Calculated properties

Crystal	Space group	System	Method	Remark	Result
zinc-blende Si0.5Ge0.5	-	Au incorporated on the Si sublattice (AuSi), an ordered alloy, charge -1, atom: Ge with 3 Si at 2.35 to 2.39 Å and 1 Au at 2.44 Å, 2.4 Å from the defect	PBEsol ΔSCF on r²SCAN geometries	such values missed their lab check; the ground state's spin is unsure; one k-point can split like atoms by about 0.3 eV	binding-energy shift of the Ge 2p photoemission peak from its position in the defect-free material -0.78 eV
diamond(100)-(2×1) with each dimer atom capped by one H, plus 1.0 nm⁻² adsorbed HCl	-	removal of one surface atom as CH2(g), 1.01 nm² slab cell	rev-vdW-DF2//r²SCAN+rVV10	not checked against measurements; a rebuilt layer, which a real surface needn't reach; an upper bound	E_rem, lowest value among the sites found, any ligands sourced from the surface 5.97 eV
Al3Zr	I4/mmm	free-standing 0.48 nm diameter [110] nanowire, D023 structure, 6 atoms per repeat, as Al4Zr2	r²SCAN	not checked against measurements; magnetic here, unlike the bulk, perhaps spuriously	formation energy per atom relative to the bulk compound at 0 K (chemical potential of excess atoms taken from zirconium metal) 1.688 eV per atom; E_excess/A_nominal at 0 K (surplus atoms vs. metallic Zr) 1.90 J m-2
a shorted capacitor of polar (Pca21) Hf0.5Zr0.5O2 (111) between Ir(111) electrodes	-	6 cation planes thick, ordered alloy, fcc Ir strained to fit the film, abrupt single-domain model, polarization counted from cubic fluorite, with 1/2 O added and 1/2 H added for each outermost cation at its top interface, polarized toward the top interface	r²SCAN+rVV10	not checked against measurements	shift in the top-electrode electron injection barrier, referenced to the stoichiometric interface 0.65 eV
aqueous InCl2(H2O)-OIn(OH)2(H2O) + HF + H3O⁺ reaction (In–O cleavage, In2O3 cluster model)	-	explicit solvation by 3 extra waters, 1 molar etchant in preassociated form, bond from metal to entering group formed first	r²SCAN-D4/SMD//B3LYP-D4	this method missed its lab check; the metal has fewer neighbors than in many solids, so may react far more easily than its film; the metal may hold too few waters; ωB97M-V's barriers on metals are below measured ones; forms with a further bridge, which can be much lower, were left out	Gibbs free energy barrier at 25 °C (largest rise from the reactants or any preceding minimum) 40.4 kJ/mol; log₁₀(k_TST/s⁻¹) per bond (25 °C, [preassociated etchant] = 1 M) 5.7
a-In-Zn-O (cation ratio In:Zn = 1:5)	-	H atom (of a hydroxyl; nearest O at 1.014 and 1.55 Å; its O has Zn at 1.94 Å (which has 4 O), Zn at 1.97 Å (4 O), Zn at 2.40 Å (4 O)) at interstitial H (charge +1; as a hydroxyl; nearest metals Zn at 2.3 Å, Zn at 2.4 Å, Zn at 2.5 Å, Zn at 2.6 Å and Zn at 3.1 Å)	HSE06 on r²SCAN geometries	such values missed their lab check, which had only other elements; a learned potential made the glass	²H QCC (C_Q) 0.160 MHz; electric-field-gradient (EFG) asymmetry η 0.07
Al(N(CH3)2)2(dmap) adsorbed on Al/Cu-terminated η2-CuAl(001) (axes b < c < a)	-	dmap: 1-dimethylamino-2-propoxide	RPBE//rev-vdW-DF2	the same calculation in rev-vdW-DF2 missed its lab check	adsorption energy ΔE_ads (exothermic negative) -0.91 eV; formation energy (reference states: Al(s), CH4(g), H2O(g), NH3(g), H2(g)) 8.01 eV
a-In-Ga-O (cation ratio In:Ga = 1:1)	-	O atom (bonded to 3 In and 1 Ga; 3.31 Å from the defect) at an O vacancy holding one H (charge -1; as H on metal; the missing O was bonded to 2 In and 2 Ga; nearest metals Ga at 1.9 Å, In at 2.1 Å, In at 2.2 Å, Ga at 2.3 Å and Ga at 3.6 Å)	HSE06 on r²SCAN geometries	such values missed their lab check; a learned potential made the glass; metals trap two of the electrons, and in HSE06 such forms are almost never as stable as charge +1	C_Q (e²qQ/h) of ¹⁷O -2.03 MHz
quartz (SiO2)	P3221, trigonal	Re incorporated on the Si sublattice (ReSi), charge 0, spin 1/2, about C2 symmetry, nucleus: O with 2 Si at 1.61 Å, 3.89 Å from the atom with the most spin, mean of 2 alike	HSE06	-	isotropic ¹⁷O hyperfine constant A_iso -0.43 MHz; ¹⁷O anisotropic HFCC A_aniso (A∥ = A_iso + 2A_aniso) -0.28 MHz; quadrupolar coupling constant χ of oxygen-17 -5.49 MHz; EFG asymmetry (Vxx − Vyy)/Vzz 0.23; atomic spin population (Voronoi partitioning) 0.001 electrons; p-orbital spin population in the atom's PAW sphere 0.001 electrons
TiN	Fm-3m, cubic	In incorporated on the Ti sublattice (InTi)	optB86b-vdW on r²SCAN geometries	not checked against measurements	solution energy of In relative to bulk In and bulk Ti 6.22 eV
ferroelectric orthorhombic HfO2	-	O self-interstitial paired with the O self-interstitial (O_i–O_i), charge +1, spin 1/2, about C1 symmetry, nucleus: O with 3 Hf at 2.06 to 2.18 Å, 3.36 Å from the atom with the most spin	PBEsol on HSE06 geometries	this charge is never the stable one; the electron may be partly the host's own	isotropic ¹⁷O hyperfine constant A_iso -2.93 MHz; ¹⁷O anisotropic HFCC A_aniso (A∥ = A_iso + 2A_aniso) -4.06 MHz; quadrupolar coupling constant χ of oxygen-17 1.46 MHz; atomic spin population (Voronoi partitioning) 0.025 electrons
beta-Ga2O3	C2/m, monoclinic	N in an interstitial position (N_i), charge state 0, 1 unpaired electron, defect density 1e20 cm⁻³, isotropic average	r²SCAN + T-matrix and Boltzmann transport	this method missed its lab check; leaves out scattering by the defect's spin or reorientation	lattice thermal conductivity at 300 K with defect scattering from force-constant changes only (defect mass neglected) 16.6 W/(m K)
gas-phase dissociation Hf(OMe)3(SMe)⁺ → Hf(OMe)3 + SMe⁺ (rearranged)	-	-	ωB97M-V//ωB97X-D3(BJ)	not checked against measurements	E_diss at 0 K 3.75 eV
Si	-	S substitutional paired with Ni in an interstitial position (S_Si–Ni_i), charge +1, spin 1/2, about C1 symmetry, nucleus: S with 1 Ni at 2.22 Å and 3 Si at 2.29 to 2.49 Å, part of the defect, 2.22 Å from the atom with the most spin	HSE06	the isotropic part lacks core polarization	³³S hfcc a_iso 175 MHz; ³³S anisotropic hf interaction constant b (A_parallel = a_iso + 2b) 3.30 MHz
Hf0.5Zr0.5O2/SiO2 on Si(001)	-	Si atom (bonded to 3 O at 1.62 to 1.67 Å and 1 Si at 2.42 Å; 1.3 Å from the defect's centre; 1.1 Å into the amorphous SiO2 from the SiO2/Hf0.5Zr0.5O2 interface nearest the channel's lower face) at an O vacancy (charge 0; 2.3 Å into the amorphous SiO2 from the SiO2/Hf0.5Zr0.5O2 interface nearest the channel's lower face) in a stack	HSE06 ΔSCF	atoms' shifts narrowly missed their lab check; one small model of the interface; includes a wider rearrangement of the stack; the frozen core made Si's shifts 12% too large in test molecules; includes this model's interface dipole	ΔEB(Si 2p) referenced to the mean EB inside the Si without the defect 2.79 eV
SiH4* dissociation into SiH3* and H* on Si-terminated Mo3Si(110) with 17.7 preadsorbed F atoms per nm²	-	slab cell with a surface area of 1.35 nm²	r²SCAN+rVV10//rev-vdW-DF2	the same calculation in rev-vdW-DF2 missed its lab check on clean surfaces' barriers; the barrier may be too high, as the path starts above the reactants' lowest state; the surface itself rearranges; the layer rearranges into a higher form than its reference, and a lower one may exist; it binds differently on the clean surface	TS energy shift, covered minus clean surface, gas-referenced 3.45 eV
hexagonal BN	-	N-on-B antisite defect paired with H in an interstitial position (N_B–H_i), at the measured lattice, charge 0, spin 1/2, about Cs symmetry, nucleus: N with 2 N at 1.40 Å, part of the defect and with the most spin	HSE06	-	isotropic hyperfine parameter A_iso of ¹⁴N 42.2 MHz; ¹⁴N dipolar HFCC A_dip (A∥ = A_iso + 2A_dip) 40.2 MHz; e²Qq/h (¹⁴N) 4.59 MHz; EFG asymmetry (Vxx − Vyy)/Vzz 0.61; atomic spin population (Voronoi partitioning) 0.660 electrons; Ns↑ − Ns↓ in the atom's PAW sphere 0.023 electrons
clean (111) surface of iridium	-	band of the wag of CH2 bonded to C and Ir (one mode per cell) at the reacting site after the step Pt(MeCp)Me3 → C9H15Pt* + H* (Pt(MeCp)Me3 dissociates at a C-H bond of the ring's methyl), 1.0 nm² per periodic cell	PBEsol	not checked against measurements; the product may have lower forms	per-cell infrared absorption intensity for light polarized normal to the surface 1.2 km/mol
gaseous SnH3(CF3)	-	name: trihydrido(trifluoromethyl)tin	G0W0@ωB97X-D3(BJ)//ωB97X-D3(BJ)	not checked against measurements	electron binding energy of occupied level 8, numbered downward from the highest with degenerate levels taken together 19.8 eV; electron binding energy of occupied level 9, numbered downward from the highest with degenerate levels taken together 23.1 eV; electron binding energy of occupied level 10, numbered downward from the highest with degenerate levels taken together 37.8 eV; electron binding energy of occupied level 11, numbered downward from the highest with degenerate levels taken together 40.3 eV
a-In-Ga-O (cation ratio In:Ga = 1:2)	-	O atom (bonded to 3 In and 1 Ga at 1.93 to 2.29 Å), non-defective cell, melt-quench realization 3	r²SCAN	such values missed their lab check; a learned potential made the glass	C_Q (e²qQ/h) of ¹⁷O 2.30 MHz; electric-field-gradient (EFG) asymmetry η 0.76
C at a subsurface interstitial site of Si-terminated ZrSi2(021)	-	c shortest, b longest, 1.6 C atoms per nm², ground-state site at depth from 2.58 to 5.16 Å	rev-vdW-DF2	-	C height above the topmost atoms of the clean surface -4.42 angstrom; C–Si nearest-neighbour distance 1.92 angstrom; C–Zr nearest-neighbour distance 2.12 angstrom; q_Bader(C) -2.26 e
pre-reaction complex of the gas-phase protolysis NiCl2 + HI → NiClI + HCl	-	spin multiplicity 3	PBE0-D3(BJ)//ωB97X-D3(BJ)	not checked against measurements	H(298 K) − ΣH(free reactants, 298 K) -45.9 kJ/mol
ZnO	-	Ag incorporated on the Zn sublattice paired with Si incorporated on the Zn sublattice (AgZn–SiZn), lowest formation energy configuration for each q	HSE06	not checked against measurements	change in defect formation energy at -1.5% volumetric strain under hydrostatic deformation, charge state +1, Fermi level at the VBM 79 meV; change in defect formation energy at +1.5% volumetric strain under hydrostatic deformation, charge state +1, Fermi level at the VBM -84 meV; change in defect formation energy at -2% biaxial strain in the (001) plane for charge state +1, with the Fermi level at the VBM 141 meV; change in defect formation energy at +2% biaxial strain in the (001) plane for charge state +1, with the Fermi level at the VBM -188 meV; ΔE_form (-1% strain, uniaxial stress ∥ [100], q = +1, EF at VBM, most stable orientation) 28 meV; ΔE_form (+1% strain, uniaxial stress ∥ [100], q = +1, EF at VBM, most stable orientation) -27 meV
Ge(110), with one H on each top Ge atom	-	etch step (*Ge)(*GeH)2Ge• + CF3I(g) → (*Ge)(*GeH)2GeI + CF3(g) (the dangling bond taking I from CF3I), 1.36 nm² cell	HSE06-D3(BJ)//r²SCAN+rVV10 with a ωB97M-V cluster correction	not checked against measurements	adsorption energy E_ads before reaction (negative = exothermic) -0.29 eV; overall reaction energy (isolated reactants to isolated products) -0.38 eV; energy change on forming the adsorbed products from the separated reactants -0.50 eV; desorption energy E_des of the volatile product 0.12 eV